First-principles data

## orthorhombic AtBr2Cl in Cmc21
rVV10 results
density: 5.013 g/cm³
mean distance to the nearest neighbour: 2.687 Å
lattice constant a: 6.777 Å
lattice constant b: 9.563 Å
lattice constant c: 8.285 Å
mean distance from Cl to its nearest neighbour: 2.582 Å

## rhombohedral AsMg2SbSe6 in R3
HSE06+D3 results
density: 4.564 g/cm³
mean distance to the nearest neighbour: 2.463 Å
lattice constant a: 6.573 Å
lattice constant c: 20.98 Å
mean distance from Sb to its 4 nearest neighbours: 2.488 Å
mean distance from As to its 4 nearest neighbours: 2.379 Å